- alpha-Al2O3 (R-3c), Mo on Al's site, net spin 0 μB at charge -3 and 1 μB at charge -4, in a metastable form at charge -3: HSE06 hybrid DFT (remark: a lower electronic state was found; an unsure charge correction; such values missed their lab check) relaxation energy in charge state -3, from the equilibrium geometry of charge state -4 1.07 eV, Huang–Rhys factor on the q = -3 potential energy surface, starting from the q = -4 structure 14, ħΩ (charge -3, -3/-4 configuration coordinate) 65 meV, relaxation energy in charge state -4, from the equilibrium geometry of charge state -3 1.07 eV, Huang–Rhys factor on the q = -4 potential energy surface, starting from the q = -3 structure 14, ħΩ (charge -4, -3/-4 configuration coordinate) 65 meV